DFT results

CdCu₂S₂SnTe₂ (Fmm2), Li-on-Cd substitution (Li(Cd))
functional: r2SCAN+rVV10 with HSE06 band edges
charge-state transition level (0/-) referenced to the VBM: 0.03 eV
charge-state transition level (0/-) under the CBM: 0.53 eV